film of SrZn$_{2}$P$_{2}$(0001) (P-3m1) on BaZrO$_{3}$(100) (Pm-3m) / r2SCAN+rVV10 / separation work 0.867 J/m² / shortest distance across the interface 2.05 Å / interface dipole (ID) 1.26 eV
WSSe on SnS2 / r2SCAN+rVV10 / interlayer binding energy 15.0 meV Å⁻² / interlayer distance d 3.50 Å / interfacial dipole shift -0.0557 eV
NbAs(101) (I4$_{1}$md)/BaS(100) (Fm-3m), lattice match 2 / r2SCAN+rVV10 with HSE06 band edges (remark: this method failed a lab check: a barrier's change between two metals on one substrate) / electron injection barrier 0.159 eV / hole injection barrier 2.91 eV
film of Zr$_{5}$Te$_{4}$(110) (I4/m) on PbTiO$_{3}$(100) (Pm-3m) / r2SCAN+rVV10 (remark: this method failed a lab check: work of separation) / separation work 1.45 J/m²